According to sX-LDA, the (1 0 0) CsAg3Se2 surface (C2/m, no. 12) (22.8 Å thin film) has a theoretical direct band gap of 0.793 eV.